First-principles data

Crystal	Symmetry	Case	Method	Remark	Result
gas-phase reaction Sn(NEtMe)2 → Sn(NEtMe) + NEtMe	-	-	a collision-limit estimate on PBE0-D3(BJ)	not checked against measurements	log10 of the upper limit to the high-pressure-limit rate constant (s⁻¹) at 200 °C -5.5; log10 of the upper limit to the high-pressure-limit rate constant (s⁻¹) at 300 °C -0.9; log10 of the upper limit to the high-pressure-limit rate constant (s⁻¹) at 400 °C 2.3
h-boron nitride	P6₃/mmc	Mg substitutional on B	hybrid DFT (HSE06)	the host's gap may be too narrow; not checked against measurements	(+1/0) charge transition level above the VBM 1.07 eV; (+1/0) charge transition level below the CBM 4.44 eV; (0/-1) charge transition level above the VBM 2.00 eV; (0/-1) charge transition level below the CBM 3.51 eV